DFT results

Calculations on MoBr2Cl2 (Immm) with r2SCAN+D4 yield a magnetization M of 0.20 μ_B/atom.
With G₀W₀@r2SCAN, we obtain for orthorhombic perovskite SrZrO3 (Pnma, orthorhombic) (gap: G0W0) a calculated minimum direct G0W0 band gap without excitonic effects of 5.93 eV.
With DFT (r2SCAN), we obtain for the (110) RbZnSn3 surface (Cmcm, orthorhombic) a surface energy γ of 0.37 J/m2.
With DFT (r2SCAN), we obtain for TiV7 (R-3m) a rigidity modulus of 38 GPa and a Young's modulus of 103 GPa.
Calculations on SrBe2P2 (P-3m1) with LAK yield an enthalpy of formation of -0.74 eV/atom.
Calculations on Li5Fe7O12 (C2, monoclinic) (u: 6.0) with the RPA on the spins' coupling (on r2SCAN+U's orbitals) yield a FM stabilisation energy in the random-phase approximation (RPA) of -58 meV per magnetic atom.
Calculations on the (11-3) Ba3RuO6 surface (P21/c, monoclinic) with DFT (r2SCAN) yield a surface energy γ of 0.56 J/m2.
With DFT (r2SCAN), we obtain for BaHg8 (I4/mmm, tetragonal) a rigidity modulus of 7 GPa and a Young's modulus of 18 GPa.
With r2SCAN+U linear response, Monte Carlo, we obtain for β-NaFeO2 (transition: Néel) a linear-response Néel temperature T_N of 701 K. As measured, it has a Néel temperature of 723 K (β, weak ferromagnetism sets in at same temperature).
Calculations on alpha2-Ti3Al with anisotropic Eliashberg theory in r2SCAN yield an anisotropic Eliashberg T_c (r2SCAN) of 0.0 K.
With DFT (r2SCAN), we obtain for Ti5Ge3 (P63/mcm, hexagonal) a bulk modulus B of 139 GPa.
Calculations on NiWO4 (P2/c, monoclinic) with a test of r2SCAN's magnetic order (no splitting calculated) (remark: not an altermagnet) yield a mean altermagnetic spin-splitting energy calculated with the HSE06 hybrid functional of 0.000 eV.